Simulation summary

cubic Sr2NiWO6 in Fm-3m; GGA-PBE; net magnetization 0.20 μB per atom